Cd substituting for Al (site 1 of 2) in GaAl3As4 (space group I-42m) (1 in 12) was studied in DFT (PBEsol), where its substitution energy equals 1.43 eV. Within hybrid DFT (HSE06), O substituting for N (site 2 of 8) in ScInN2 (space group R3m) (1 in 24) (remark: doubtful: it includes the strain energy of another functional's geometry) is found to have a substitution energy of -2.36 eV. Within GAM, Ba substituting for Cs (site 2 of 2) in Cs2GeSe4 (space group C2/m) (1 in 12) (remark: doubtful: it includes the strain energy of another functional's geometry) is found to have a substitution energy of 0.01 eV. A Cd atom occupying a Zn lattice site (CdZn) in ZnMg2O3 (space group P42/mmc) (1 in 8) was studied in r2SCAN+SOC, where its substitution energy equals 1.08 eV. A Pb atom occupying an Al lattice site (PbAl) in Al2AsSb (space group I-42d) (1 in 20) was studied in hybrid DFT (HSE06) (remark: doubtful: it includes the strain energy of another functional's geometry), where its substitution energy equals 1.95 eV. Hg substituting for Zn (site 1 of 3) in MgZn3S4 (space group Cm) (1 in 12) was studied in DFT (r2SCAN), where its substitution energy equals 1.63 eV. A Hf atom occupying a La lattice site (HfLa) in orthorhombic lanthanum lutetium oxide (1 in 8) was studied in r2SCAN+D3(BJ)-ATM, where its substitution energy equals 3.27 eV. Within DFT (PBEsol), a Pb atom occupying a Ga lattice site (PbGa) (next to 1 P and 3 Sb) in Ga4InP2Sb3 (space group Cm) (1 in 12) is found to have a substitution energy of 1.45 eV. Within HSE06+D3(BJ), a Rh atom occupying a Si lattice site (RhSi) in CdI2-type silicon disulfide (1 in 9) is found to have a substitution energy of 0.54 eV. Within vdW-DF-C09, a Ta atom occupying a Ti lattice site (TaTi) in GaIrTiMg (space group F-43m) (1 in 16) (remark: doubtful: it includes the strain energy of another functional's geometry) is found to have a substitution energy of 1.61 eV. Within DFT (r2SCAN), a W atom occupying a vanadium lattice site (W_V) (site 2 of 3) in V3Ba2O9 (space group P21) (1 in 6) (remark: doubtful) is found to have a substitution energy of 1.18 eV. Mn substituting for Ti in Ti2CAs (space group R-3m) (1 in 14) was studied in MACE-MPA-0 (machine-learned potential), where its substitution energy equals 1.66 eV. Within PET-OMat-S (machine-learned potential), a Sn atom occupying an In lattice site (SnIn) (site 1 of 5) in AlIn5As2Sb4 (space group Pm) (1 in 10) is found to have a substitution energy of 0.39 eV. A Ni atom occupying a Co lattice site (NiCo) in a sheet of cobalt dioxide (1 in 12) was studied in BEEF-vdW (remark: doubtful: it includes the strain energy of another functional's geometry), where its substitution energy equals 0.52 eV. A Te atom occupying a S lattice site (TeS) in Bi2Ag2O2SSe (space group P4mm) (1 in 4) was studied in r2SCAN+D3(BJ)-ATM, where its substitution energy equals 0.71 eV. Within SOGGA, a P atom occupying a S lattice site (PS) in YbCsS2 (space group P63/mmc) (1 in 16) (remark: doubtful: it includes the strain energy of another functional's geometry) is found to have a substitution energy of 3.54 eV. A Cd atom occupying a Tl lattice site (CdTl) in TlSbP2S6 (space group P21) (1 in 4) was studied in DFT (r2SCAN), where its substitution energy equals 1.13 eV. Within DFT (r2SCAN), an In atom occupying a Ta lattice site (InTa) in RuTaBa2O6 (space group Fm-3m) (1 in 4) is found to have a substitution energy of 5.47 eV. A Sc atom occupying a Fe lattice site (ScFe) in Heusler GaCo2Fe (1 in 8) was studied in DFT (r2SCAN) (remark: doubtful: it includes the strain energy of another functional's geometry), where its substitution energy equals 0.02 eV. A Cd atom occupying an Al lattice site (CdAl) (3-fold site) in AlGa2N2As (space group P3m1) (1 in 6) was studied in r2SCAN+D4, where its substitution energy equals 0.69 eV. In substituting for Zn (next to 4 Au, 4 Ir and 6 Zn) in Ir2AuZn3 (space group P4/mmm) (1 in 12) was studied in DFT (PBEsol), where its substitution energy equals 0.45 eV. A Li atom occupying a Ge lattice site (LiGe) in orthorhombic copper germanium selenide (1 in 5) was studied in r2SCAN+SOC (remark: doubtful: it includes the strain energy of another functional's geometry), where its substitution energy equals -1.23 eV. A Re atom occupying a Ni lattice site (ReNi) in nickel(II) oxide (space group R-3m) (1 in 14) was studied in DFT (PBEsol), where its substitution energy equals 2.47 eV. A Si atom occupying a N lattice site (SiN) (site 3 of 3) in alpha-triphosphorus pentanitride (space group C2/c) (1 in 30) was studied in DFT (r2SCAN) (remark: doubtful: two programs disagree under PBEsol), where its substitution energy equals 5.35 eV. Within DFT (PBEsol), a Na atom occupying a Sr lattice site (NaSr) in AgLa2Sr (space group P4mm) (1 in 8) is found to have a substitution energy of 0.48 eV. Rh substituting for Ge in Cu2ZnGeTe4 (space group I-42m) (1 in 5) was studied in hybrid DFT (HSE06) (remark: doubtful: it includes the strain energy of another functional's geometry), where its substitution energy equals 1.20 eV. A S atom occupying a P lattice site (SP) in tantalum phosphide (space group I41md) (1 in 18) was studied in r2SCAN-L (remark: doubtful: it includes the strain energy of another functional's geometry), where its substitution energy equals -0.07 eV. A Ba atom occupying a Rb lattice site (BaRb) (next to 3 Bi and 6 K) in Rb2K4SbBi (space group P-6m2) (1 in 6) was studied in PET-OMat-S (machine-learned potential), where its substitution energy equals -0.58 eV. Within DFT (PBEsol), V substituting for Ti in Ti3N (space group R-3c) (1 in 24) is found to have a substitution energy of 0.42 eV. A Ge atom occupying a Ga lattice site (GeGa) in GaNi2O4 (space group I41/amd) (1 in 4) was studied in rMS-RPBEl (remark: doubtful: it includes the strain energy of another functional's geometry), where its substitution energy equals -0.04 eV. Within DFT (PBEsol), a Mo atom occupying a Nb lattice site (MoNb) in Cu4PdNb (space group F-43m) (1 in 4) is found to have a substitution energy of 1.42 eV. Within DFT (r2SCAN), an As atom occupying a Si lattice site (AsSi) (site 1 of 3) in TiFe4Si3 (space group P4/mmm) (1 in 12) is found to have a substitution energy of 2.33 eV.